With DFT-PBE, we obtain for the (11-20) surface of w-InN (slab thickness = 7.2 Å) an ionization energy of 5.3 eV.